Computed values

Ba1 La2 O4 [No. 63]; r²SCAN; mass density 6.18 g cm⁻³; signed distance to the hull of all other phases (positive above) 39 meV/atom; cohesive energy per atom 6.43 eV atom⁻¹
GdGa6 [P4/nbm]; r²SCAN; mass density 7.17 g cm⁻³; signed distance to the hull of all other phases (positive above) -16 meV/atom; cohesive energy per atom 3.35 eV atom⁻¹; density of states at the Fermi energy 0.14 per eV per atom
Al2 Cd2 Te5 [No. 44]; r²SCAN; mass density 4.97 g cm⁻³; signed distance to the hull of all other phases (positive above) 44 meV/atom; cohesive energy per atom 2.83 eV atom⁻¹
Sc3NiPd2Ga3 [P-62m]; r²SCAN; mass density 6.86 g cm⁻³; signed distance to the hull of all other phases (positive above) -2 meV/atom; cohesive energy per atom 4.54 eV atom⁻¹; density of states at the Fermi energy 0.87 per eV per atom
NaTl-type LiGa; GGA-PBE; mass density 4.17 g cm⁻³; signed distance to the hull of all other phases (positive above) -17 meV/atom; cohesive energy per atom 2.44 eV atom⁻¹; density of states at the Fermi energy 0.16 per eV per atom
Li2 Sn1 Yb1 [No. 225]; r²SCAN; mass density 6.32 g cm⁻³; signed distance to the hull of all other phases (positive above) -21 meV/atom; cohesive energy per atom 2.64 eV atom⁻¹; density of states at the Fermi energy 0.17 per eV per atom
NiTc2O8 [C2/c]; r²SCAN; mass density 4.05 g cm⁻³; signed distance to the hull of all other phases (positive above) 13 meV/atom; cohesive energy per atom 5.07 eV atom⁻¹
As2Te3 [C2/m]; rev-vdW-DF2; mass density 6.41 g cm⁻³; signed distance to the hull of all other phases (positive above) 54 meV/atom; density of states at the Fermi energy 0.26 per eV per atom [lab value: As2Te3 (monoclinic, C2/m): density = 6.25 g/cm³]
tin(II) sulfide [No. 36]; r²SCAN+rVV10; mass density 5.07 g cm⁻³; signed distance to the hull of all other phases (positive above) 7 meV/atom; cohesive energy per atom 3.79 eV atom⁻¹ [lab value: SnS (Pnma): cohesive energy = 682 kJ/mol (heats of formation); SnS (orthorhombic, Pnma): density = 5.08 g/cm³]
Cu2 Se3 Si1 [No. 9]; r²SCAN+D3; mass density 5.35 g cm⁻³; signed distance to the hull of all other phases (positive above) 17 meV/atom [lab value: density = 5.15 g/cm³ (β, monoclinic)]
Ac2 Co1 Ni1 O6 [No. 225]; r²SCAN+U; mass density 9.28 g cm⁻³; signed distance to the hull of all other phases (positive above) -7 meV/atom; density of states at the Fermi energy 0.01 per eV per atom
Ac1 Cs2 I6 K1 [No. 146]; r²SCAN+rVV10; mass density 4.11 g cm⁻³; cohesive energy per atom 3.26 eV atom⁻¹
Mn1 Na3 O5 Zn1 [No. 1]; GGA-PBEsol; mass density 3.23 g cm⁻³
Al1 Mo2 Nb1 [No. 131]; r²SCAN; mass density 8.17 g cm⁻³; cohesive energy per atom 5.58 eV atom⁻¹; density of states at the Fermi energy 0.53 per eV per atom
Al1 Lu1 Pt1 [No. 62]; GGA-PBE; mass density 11.52 g cm⁻³; signed distance to the hull of all other phases (positive above) -80 meV/atom; cohesive energy per atom 5.53 eV atom⁻¹; density of states at the Fermi energy 0.43 per eV per atom
Be1 C1 N2 [No. 166]; r²SCAN+rVV10; mass density 2.53 g cm⁻³; signed distance to the hull of all other phases (positive above) 325 meV/atom; cohesive energy per atom 5.62 eV atom⁻¹